an N dangling bond (backed by two Ga and one Al) near the interface of SiO2 on the polar faces of Al0.25Ga0.75N, 0.8 Å into the Al0.25Ga0.75N from interface 2, the N face, (000-1), of Al0.25Ga0.75N against SiO2, total charge 0, reaction: N-H + H′2 → N-H′ + HH′ by RPBE + transition-state theory with a kT/h prefactor (remark: one path at one site in one model; not checked against measurements) → log10 of the zero-point-corrected forward rate per second (at 125 °C) -16.8, log10 of the zero-point-corrected forward rate per second (at 400 °C) -4.4, log10 of the zero-point-corrected reverse rate per second (at 125 °C) -16.8, log10 of the zero-point-corrected reverse rate per second (at 400 °C) -4.4
near-interface O vacancy in polar-face SiO2/4H-SiC interface model 3, 5.6 Å into the amorphous SiO2 from interface 1, the Si face, (0001), of 4H-SiC against SiO2, total charge 0, reaction: Si-Si + H2 → Si-H + H-Si by r2SCAN+rVV10 + transition-state theory with a kT/h prefactor (remark: one path at one site in one model; may include a change elsewhere in the stack; not checked against measurements) → log10 of the zero-point-corrected forward rate per second (at 125 °C) -12.6, log10 of the zero-point-corrected forward rate per second (at 400 °C) -2.0, log10 of the zero-point-corrected reverse rate per second (at 125 °C) -27.8, log10 of the zero-point-corrected reverse rate per second (at 400 °C) -10.9
a regular Si-O bond near the interface of HfO2/SiO2 on Si0.75Ge0.25(001) strained to Si, 1.7 Å into the amorphous SiO2 from interface 1, the upper (001) face of Si0.75Ge0.25 against SiO2, total charge 0, reaction: among the atoms of Si-O + H2O, a step that breaks Hf-O and O-H and forms O-H and Si-O by RPBE + transition-state theory with a kT/h prefactor (remark: one path at one site in one model; a more direct path may be much lower; an end point may not be fully relaxed; not checked against measurements) → log10 of the zero-point-corrected forward rate per second (at 125 °C) -21.5, log10 of the zero-point-corrected forward rate per second (at 400 °C) -7.2, log10 of the zero-point-corrected reverse rate per second (at 125 °C) 7.7, log10 of the zero-point-corrected reverse rate per second (at 400 °C) 10.1
SiO2/Si0.5Ge0.5(001) strained to Si, Si dangling bond (backed by two Si and one Ge, a centre of the Pb family) near the interface, 0.9 Å into the Si0.5Ge0.5 from interface 1, total charge 0, reaction: Si-H + HF → Si-F + H2 by HSE06 + transition-state theory with a kT/h prefactor (remark: one path at one site in one model; not checked against measurements) → log10 of the zero-point-corrected forward rate per second (at 125 °C) -5.7, log10 of the zero-point-corrected forward rate per second (at 400 °C) 2.1